ordered Ge₁.₅Si₁.₅N₄ in No. 9, In substituting for Ge (In_Ge) (site 2 of 3), 1 out of 6 by PET-OMat-S (machine-learned potential) → substitution energy E_sub 2.60 eV
TiSn2Se6 in C2/m, sheet, 1 layer by PBE+D3(BJ) → ⟨d_NN⟩ 2.636 angstrom, out-of-plane distance between the outermost atoms 3.252 angstrom, a-axis length 3.684 angstrom, b lattice parameter 19.75 angstrom
TaNb3Se16I2 in I222 by MACE-MPA-0 (machine-learned potential) → highest zone-center phonon frequency of the computed cell 277.8 cm^-1, mixing enthalpy with respect to I422 Ta₂Se₈I and I422 Nb₂Se₈I -1.914 meV atom⁻¹
HfMoN₂(112̄0) surface in No. 187, 5.9 Å slab by PBE → surface energy γ 2.10 J/m2
GeAsSe in No. 52 by r2SCAN+D3(BJ) → ΔE_f -0.21 eV atom⁻¹
hafnium digermanide(010) surface in No. 63, 22.1 Å slab by PBE (remark: doubtful: it includes the strain energy of another functional's geometry) → surface energy γ 1.17 J/m2
TiNbGe₂(100) surface in No. 65, 3.6 Å slab by PBEsol → density of states within about 0.2 eV of the Fermi energy 1.394 states/eV per atom
ordered Ba₀.₅Sr₀.₅FI(112̄0) surface in No. 166, 4.3 Å slab by PBEsol → electron affinity (EA) 2.20 eV